* Ga3Al3As4Sb2 (space group P3m1): PET-OMAD-S (machine-learned potential) elastic stiffness coefficient c44 30.15 GPa, Poisson's ratio from the Hill-averaged bulk and shear moduli 0.262, Vickers hardness (empirical model) 4.976 GPa, polycrystalline P-wave velocity 4.691 km s⁻¹, transverse elastic wave velocity in the polycrystal 2.665 km s⁻¹, elastic-constant Debye temperature T_D 302.2 K